Simulation summary

* Ga3BN2P2 (space group P-4m2, No. 115): HSE06 calculated min. direct gap 0.988 eV, Voigt–Reuss–Hill shear modulus 100.7 GPa, E_VRH 247.6 GPa, elastic stiffness constant C11 308.1 GPa, elastic stiffness constant C12 42.02 GPa, elastic stiffness constant C13 107.1 GPa
* TaBiBa4O8 (space group Cmmm, No. 65): BEEF-vdW (remark: doubtful) m_e* 0.61 m_0
* BiScLu2O6 (space group R3, No. 146): MACE-MPA-0+D3(BJ) (machine-learned potential) elastic stiffness constant C44 64.76 GPa, Poisson's ratio from the Hill-averaged bulk and shear moduli 0.319, polycrystalline P-wave velocity 5.247 km/s, S-wave velocity of the polycrystalline material 2.704 km/s, Debye temperature (elastic) 376.2 K
* Co2IrTi (space group P4/mmm, No. 123): HSE06 (remark: doubtful: it includes the strain energy of another functional's geometry) formation energy per atom -0.1 eV atom⁻¹